Simulation summary

1. TiTaO4 (space group P2_1/c, #14): r²SCAN atomic volume 11.3 Å3/atom
2. Sr3YO4 (space group P2/c, #13): r2SCAN+rVV10, from the optical spectrum intraband plasma energy ħω_p 3.81 eV